| crystal | symmetry | case | functional | result |
|---|---|---|---|---|
| Y2IrRh3Ge4 | #115 | Vac_Y^×, 30-atom supercell | DFT-LDA | average DOS within approximately ±0.4 eV of the Fermi level 0.463 states/eV per atom |
| MoCuAl4 | #123 | Mn_Cu, 1 of 4 replaced | HSE06 hybrid DFT | average DOS within approximately ±0.4 eV of the Fermi level 0.393 states/eV per atom; DOS spin polarization near E_F -7.12 %; net magnetic moment of the simulation cell (spin only) 6.132 μB; largest atomic spin magnetic moment 4.110 μB |
| Mg3Pt3In2 | #193 | B_i^×, 32-atom supercell | r2SCAN-L | average DOS within approximately ±0.4 eV of the Fermi level 0.341 states/eV per atom |
| SrCaRuCuZn6 | #8 | - | r2SCAN meta-GGA | average DOS within approximately ±0.4 eV of the Fermi level 0.414 states/eV per atom |
| HfTa3C2 | P-3m1 | Na substituting for Hf, 25% Na | HSE06 hybrid DFT | average DOS within approximately ±0.4 eV of the Fermi level 0.402 states/eV per atom |
| SrAgVTe3 | P21/m | - | DFT-LDA | average DOS within approximately ±0.4 eV of the Fermi level 0.571 states/eV per atom; DOS spin polarization near E_F 86.80 %; largest atomic spin magnetic moment 1.987 μB |
| Si7C3Ge4 | Cm | neutral Ge-on-Si antisite (site 3 of 7), 42-atom cell | r2SCAN meta-GGA | average DOS within approximately ±0.4 eV of the Fermi level 0.073 states/eV per atom |
| ZrNbMoIr | #216 | Zr_Ir^×, 32-atom supercell | optB88-vdW | average DOS within approximately ±0.4 eV of the Fermi level 0.542 states/eV per atom |
| Au12Ag3Al | #123 | - | GGA-PBEsol | average DOS within approximately ±0.4 eV of the Fermi level 0.300 states/eV per atom |
| Hf2Nb2Ti3C7 | #166 | B_C (next to 3 Hf and 3 Nb), doped with 14.3% boron | GGA-PBEsol | average DOS within approximately ±0.4 eV of the Fermi level 0.236 states/eV per atom |
| rocksalt niobium carbide | - | - | WC | average DOS within approximately ±0.4 eV of the Fermi level 0.373 states/eV per atom |
| Cu3Au-type Pt3In | - | Cu_Pt, 1 of 24 replaced | HSE06 hybrid DFT | average DOS within approximately ±0.4 eV of the Fermi level 0.507 states/eV per atom |
| La2PtPd3Al4 | #115 | Si_Al (site 2 of 3), 1 of 16 replaced | GGA-PBEsol | average DOS within approximately ±0.4 eV of the Fermi level 0.707 states/eV per atom |
| Ag4CuIn | #123 | - | r2SCAN meta-GGA | average DOS within approximately ±0.4 eV of the Fermi level 0.285 states/eV per atom |
| TaRu3B | #221 | W_Ta, 1 of 8 replaced | GGA-PBEsol | average DOS within approximately ±0.4 eV of the Fermi level 0.316 states/eV per atom |
| TiTa2VSi8 | C2 | - | HSE06 hybrid DFT | average DOS within approximately ±0.4 eV of the Fermi level 0.342 states/eV per atom |
| Pd9Cu2Zn | #123 | Vac_Pd^× (site 1 of 4), 48-atom supercell | r2SCAN meta-GGA | average DOS within approximately ±0.4 eV of the Fermi level 0.856 states/eV per atom |
| A15 V3Sn | Pm-3n | Au substituting for Sn, 1 in 8 | r2SCAN meta-GGA | average DOS within approximately ±0.4 eV of the Fermi level 1.213 states/eV per atom |
| SrLaCoH6 | #216 | Vac_Co^×, 36-atom supercell | r2SCAN-L | average DOS within approximately ±0.4 eV of the Fermi level 0.143 states/eV per atom; DOS spin polarization near E_F 64.25 %; largest atomic spin magnetic moment 1.007 μB |
| CaRuB | P4/nmm | neutral B vacancy, 24-atom cell | MVS | average DOS within approximately ±0.4 eV of the Fermi level 0.652 states/eV per atom |
| IrNi | R-3m | Cu substituting for Ni, 1 in 16 | r2SCAN meta-GGA | average DOS within approximately ±0.4 eV of the Fermi level 1.323 states/eV per atom |
| HfFeIr2Co2Ga2 | P-4m2 | neutral Hf-on-Ir antisite, 32-atom cell | GGA-PBEsol | average DOS within approximately ±0.4 eV of the Fermi level 0.624 states/eV per atom; DOS spin polarization near E_F -24.59 %; net magnetic moment of the simulation cell (spin only) 15.15 μB; largest atomic spin magnetic moment 2.667 μB |
| Zr6CN | #163 | B_N, 1 of 4 replaced | r2SCAN+rVV10 | average DOS within approximately ±0.4 eV of the Fermi level 0.869 states/eV per atom |
| Mo2V2S5Te3 | #8 | Sb_Te (site 3 of 3), 1 of 6 replaced | r2SCAN+D3(BJ) | average DOS within approximately ±0.4 eV of the Fermi level 0.473 states/eV per atom |